Computed values

Q: What does r²SCAN give for an O atom (bonded to 3 In and 1 Ga; 2.98 Å from the defect) at interstitial H (charge -1; as H on metal; nearest metals Ga at 1.7 Å, In at 1.8 Å, Ga at 2.7 Å, In at 3.1 Å and Ga at 3.3 Å) in amorphous In-Ga oxide (In:Ga = 1:1) (remark: such values missed their lab check; a learned potential made the glass; usually not the lowest form at this charge; includes a lasting rearrangement of the glass)?
A: The NQCC C_Q for ¹⁷O is 1.96 MHz and the η (EFG) is 0.88.

Task: estimate the HSE06 on r2SCAN geometries result for an O atom (bonded to 2 In and 1 Ga; 2.88 Å from the defect) at an O vacancy with one H 2.8 Å away (charge -1; as H on metal; the missing O was bonded to 3 Ga; the metals nearest to the vacant site are Ga at 1.5 Å, Ga at 1.7 Å, Ga at 2.2 Å, Ga at 3.2 Å and Ga at 3.3 Å) in amorphous In-Ga oxide (In:Ga = 1:5) (remark: such values missed their lab check; a learned potential made the glass; metals trap two of the electrons, and in HSE06 such forms are almost never as stable as charge +1).
Answer: NQCC C_Q for ¹⁷O 6.49 MHz

Task: estimate the HSE06 on r2SCAN geometries result for an O atom (bonded to 2 Ga and 1 Zn; 2.47 Å from the defect) at interstitial H (charge -1; as a hydroxyl; nearest metals Zn at 2.2 Å, Ga at 2.5 Å, Zn at 2.5 Å, Zn at 2.7 Å and Ga at 3.0 Å) in amorphous GaZnO_x (Ga/Zn = 1/1) (remark: such values missed their lab check; a learned potential made the glass; metals trap two of the electrons; the sign means little, as η is near 1).
Answer: NQCC C_Q for ¹⁷O 4.74 MHz

Q: What does HSE06 on r2SCAN geometries give for an O atom (bonded to 4 In; 3.87 Å from the defect) at interstitial H (charge +1; as a hydroxyl; nearest metals Zn at 2.3 Å, In at 2.4 Å, In at 2.4 Å, In at 2.6 Å and In at 3.7 Å) in amorphous InZnO_x (In/Zn = 5/1) (remark: such values missed their lab check; a learned potential made the glass)?
A: The NQCC C_Q for ¹⁷O is -2.47 MHz.

Q: What does r²SCAN give for an O atom (bonded to 3 In and 1 Zn at 2.09 to 2.22 Å) in amorphous InZnO_x (In/Zn = 1/1) (pristine structure from quench run 6) (remark: such values missed their lab check; a learned potential made the glass)?
A: The NQCC C_Q for ¹⁷O is -3.11 MHz and the η (EFG) is 0.59.

Q: What does LAK on r2SCAN geometries give for an O atom (bonded to 1 In and 2 Ga; to 2 In and 2 Ga without the defect; 3.81 Å from the defect) at an O vacancy (charge 0; the missing O was bonded to 4 In; nearest metals In at 2.0 Å, In at 2.1 Å, In at 2.2 Å, In at 2.6 Å and Ga at 3.5 Å) in amorphous 3:1:2 indium-gallium-zinc oxide (remark: such values missed their lab check; a learned potential made the glass; includes a lasting rearrangement of the glass)?
A: The NQCC C_Q for ¹⁷O is 3.69 MHz.

Task: estimate the r²SCAN result for an O atom (bonded to 4 In; 3.83 Å from the defect) at an O vacancy holding one H (charge -1; as H on metal; the missing O was bonded to 4 In; nearest metals In at 1.7 Å, In at 1.9 Å, In at 2.6 Å, In at 2.6 Å and In at 4.0 Å) in amorphous 10:1:1 indium-gallium-zinc oxide (remark: such values missed their lab check; a learned potential made the glass; it may ionize in a larger cell; metals trap two of the electrons, and in HSE06 such forms are almost never as stable as charge +1).
Answer: NQCC C_Q for ¹⁷O -3.26 MHz and η (EFG) 0.82

Q: What does HSE06 on r2SCAN geometries give for an O atom (bonded to 2 In and 1 Zn; 3.02 Å from the defect) at interstitial H (charge -1; as H on metal; nearest metals Zn at 1.7 Å, In at 2.1 Å, In at 3.0 Å, Zn at 3.3 Å and In at 3.9 Å) in amorphous In-Zn oxide (In:Zn = 2:1) (remark: such values missed their lab check; a learned potential made the glass; usually not the lowest form at this charge)?
A: The NQCC C_Q for ¹⁷O is 5.33 MHz.

Task: estimate the r²SCAN result for an O atom (bonded to 1 In, 1 Ga and 1 Zn; 3.61 Å from the defect) at interstitial H (charge +1; as a hydroxyl; nearest metals In at 2.5 Å, In at 2.6 Å, Zn at 2.6 Å, In at 2.7 Å and Zn at 2.7 Å) in amorphous 5:1:3 indium-gallium-zinc oxide (remark: such values missed their lab check; a learned potential made the glass).
Answer: NQCC C_Q for ¹⁷O 5.37 MHz and η (EFG) 0.08

Q: What does r²SCAN give for an O atom (bonded to 4 In at 2.13 to 2.32 Å) in amorphous 3:2:1 indium-gallium-zinc oxide (pristine structure from quench run 8) (remark: such values missed their lab check; a learned potential made the glass)?
A: The NQCC C_Q for ¹⁷O is 2.52 MHz and the η (EFG) is 0.23.

Q: What does r²SCAN give for an O atom (bonded to 1 In and 2 Ga; 2.87 Å from the defect) at an O vacancy with one H 2.3 Å away (charge -1; as H on metal; the missing O was bonded to 1 In and 3 Ga; the metals nearest to the vacant site are Ga at 1.6 Å, Ga at 1.7 Å, Ga at 2.3 Å, In at 2.7 Å and Ga at 3.3 Å) in amorphous InGaO_x (In/Ga = 1/2) (remark: such values missed their lab check; a learned potential made the glass; metals trap two of the electrons, and in HSE06 such forms are almost never as stable as charge +1)?
A: The NQCC C_Q for ¹⁷O is 5.71 MHz and the η (EFG) is 0.54.

Q: What does HSE06 on r2SCAN geometries give for an O atom (bonded to 4 In; 3.20 Å from the defect) at interstitial H (charge +1; as a hydroxyl; nearest metals Ga at 2.6 Å, In at 2.7 Å, In at 2.8 Å, In at 2.8 Å and Ga at 3.1 Å) in amorphous InGaO_x (In/Ga = 2/1) (remark: such values missed their lab check; a learned potential made the glass; the sign means little, as η is near 1)?
A: The NQCC C_Q for ¹⁷O is 2.57 MHz.